Computed values

Calculations on TlNbC2 (No. 186) with PBE yield a lowest optical-branch frequency at the BZ center (negative for an imaginary mode) of 31.86 cm^-1. Calculations on Ba2HgZnO4 (No. 3) with MACE-MPA-0 (machine-learned potential) yield a lowest optical-branch frequency at the BZ center (negative for an imaginary mode) of 17.34 cm^-1. Calculations on Sc2CS (No. 160) with LDA yield a lowest optical-branch frequency at the BZ center (negative for an imaginary mode) of 12.53 cm^-1. Calculations on Fe3Co3Ni2 (Pmmm) with EAM (force field) yield a lowest optical-branch frequency at the BZ center (negative for an imaginary mode) of 144.5 cm^-1. With PBE, we obtain for Y2ScInN4 (No. 119) ((001) in-plane biaxial strain of +4.5%, no out-of-plane cell relaxation) a lowest optical-branch frequency at the BZ center (negative for an imaginary mode) of -173.0 cm^-1. With PET-MAD-S 1.6 (machine-learned potential), we obtain for Ge2SeTe (No. 123) (P = 1 GPa) a lowest optical-branch frequency at the BZ center (negative for an imaginary mode) of -126.1 cm^-1. Calculations on In3TeSeS (No. 8) with SevenNet-0+D3(BJ) (machine-learned potential) yield a lowest optical-branch frequency at the BZ center (negative for an imaginary mode) of 10.54 cm^-1. With GFN1-xTB (tight binding), we obtain for zinc-blende GaAs (F-43m) (+3% uniaxial strain along [110]) a lowest optical-branch frequency at the BZ center (negative for an imaginary mode) of 199.7 cm^-1. Calculations on SiSn (Pmma) (-3% uniaxial strain along [010], other dimensions held) with GFN1-xTB (tight binding) yield a lowest optical-branch frequency at the BZ center (negative for an imaginary mode) of -38.92 cm^-1. With PBE, we obtain for CdHgSeTe (No. 156) a lowest optical-branch frequency at the BZ center (negative for an imaginary mode) of 22.54 cm^-1. Calculations on trimolybdenum silicide (No. 225) (with the lattice vectors of Fe3Si) with PET-OMat-S (machine-learned potential) yield a lowest optical-branch frequency at the BZ center (negative for an imaginary mode) of 320.0 cm^-1. With PET-OMAD-S (machine-learned potential), we obtain for B20 iron monosilicide a lowest optical-branch frequency at the BZ center (negative for an imaginary mode) of 198.7 cm^-1. With PET-OMAD-S (machine-learned potential), we obtain for CsCl (Pm-3m) (-4.5% biaxial strain in the (110) plane, other dimensions held) a lowest optical-branch frequency at the BZ center (negative for an imaginary mode) of 102.6 cm^-1. With PBE, we obtain for TaMo (No. 65) a lowest optical-branch frequency at the BZ center (negative for an imaginary mode) of 167.7 cm^-1. With PET-OMat-S+D3(BJ) (machine-learned potential), we obtain for Y2Sc2InN5 (No. 160) a lowest optical-branch frequency at the BZ center (negative for an imaginary mode) of 86.52 cm^-1. Calculations on Al3PAs2 (No. 156) (with the lattice vectors of Ga3PAs2) with PBEsol yield a lowest optical-branch frequency at the BZ center (negative for an imaginary mode) of 63.83 cm^-1.